First-principles data

Ba2NF (space group R-3m), at 2 GPa
functional: r²SCAN
remark: doubtful
static dielectric constant: 92.0

Ca2AlBiO6 (space group I4/m)
functional: GGA-PBEsol
static dielectric constant: 34.1

Mg2Cd3SSe4 (space group #160)
functional: GGA-PBEsol
remark: doubtful
static dielectric constant: 9.2

Mg2TeO5 (space group #63)
functional: r²SCAN
static dielectric constant: 9.6

W2InNaO8 (space group #164)
functional: GGA-PBEsol
static dielectric constant: 7.4

Al4InP4As (space group #160), -2% [1-100] uniaxial strain
functional: GGA-PBEsol
static dielectric constant: 11.2

moissanite-6H (SiC), -1% isotropic strain within the (10-10) plane
functional: GGA-PBEsol
static dielectric constant: 10.5
lab value: unstrained SiC (α, 6H, P63mc): static permittivity 10.2

CdMgO2 (space group #59)
functional: GGA-PBEsol
static dielectric constant: 20.4

SrBaKRbBr6 (space group #146)
functional: GGA-PBEsol
static dielectric constant: 6.1

Cd3MgSeTe3 (space group #25), +2% [010] uniaxial strain, lateral dimensions fixed
functional: GGA-PBEsol
remark: doubtful
static dielectric constant: 11.0

Al2SSe2 (space group I41md)
functional: GGA-PBEsol
static dielectric constant: 7.2

AuNO3 (space group #167)
functional: GGA-PBEsol
remark: doubtful
static dielectric constant: 19.7